crystal	space group	functional	remark	bulk modulus B<sub>0</sub> [GPa]
TaRh<sub>2</sub>Ni	P4/mmm	GGA-PBEsol	-	275
SrAl<sub>2</sub>PtPb	I4mm	GGA-PBEsol	-	72
Nb<sub>2</sub>WMo<sub>2</sub>	I4/mmm	PET-OMat-S (machine-learned potential)	-	226
CdHg<sub>3</sub>SSe<sub>2</sub>Te	Cm	PET-OMat-S (machine-learned potential)	-	41
Ta<sub>8</sub>Cd	I4/mmm	GGA-PBEsol	-	193
C<sub>2</sub>GeSi<sub>7</sub>	Imm2	GGA-PBEsol	-	117
ZrW<sub>2</sub>N<sub>3</sub>	R32	PET-MAD-S 1.6 (machine-learned potential)	-	302
Ag<sub>2</sub>GaBSeS<sub>3</sub>	P1	PET-OMAD-S (machine-learned potential)	-	70
TaV<sub>2</sub>N<sub>3</sub>	R32	PET-OMAD-S (machine-learned potential)	-	311
CaGaP	P4/nmm	GGA-PBEsol	-	46
TiV<sub>2</sub>S<sub>4</sub>Se<sub>2</sub>	P-3m1	rVV10	-	38
BaSrGa4O8	F-43m	GGA-PBEsol	-	140
Rb<sub>3</sub>K<sub>2</sub>AgO<sub>2</sub>Te	P-4m2	GGA-PBEsol	-	23
Mg<sub>2</sub>YAs<sub>2</sub>	P-3m1	PET-OMat-S (machine-learned potential)	-	65
PdNiIn2	Fm-3m	BEEF-vdW	-	102
K6PbGeSe6	Cm	GGA-PBEsol	-	17
MgBe<sub>2</sub>Zn<sub>2</sub>Te<sub>5</sub>	R3m	PET-OMAD-S (machine-learned potential)	-	48
CaSnSe<sub>2</sub>	R-3m	r²SCAN	-	52
In<sub>7</sub>As<sub>2</sub>Sb<sub>5</sub>	R3m	r²SCAN	-	46
W<sub>4</sub>SiC<sub>2</sub>P	P-6m2	PET-OMAD-S (machine-learned potential)	-	232
Sc<sub>3</sub>Pt<sub>2</sub>Au	P4/mmm	PET-OMat-S (machine-learned potential)	-	120
CaSr<sub>2</sub>Sb<sub>2</sub>	P-3m1	LDA	-	37
Hf2Mn3Ga	R-3m	HSE	-	179
HgZrF<sub>6</sub>	R-3	PET-MAD-S 1.6 (machine-learned potential)	doubtful: it relaxed to a cell whose proportions differ from the given one's by over 8%	10